Within DFT-PBE, Li3BiO4 (P2/c) is found to have a volume of 10.6 Å³/atom.